| compound | system | functional | remark | Gibbs energy of the Si–Sb cleavage transition state (TS2) at 25 °C measured from the reactants at infinite separation [kJ/mol] |
|---|---|---|---|---|
| aqueous oxidation of the Si-Sb bond of SiH2(OH)-SbH2 (a cluster model of antimony-doped silicon) by H2O2 with F⁻ | 3 additional explicit water molecules, 1 M preassociated etchant, stepwise oxidation | r²SCAN-D4/SMD//B3LYP-D4 | this method missed its lab check; the vibrations don't confirm a saddle | 56.6 |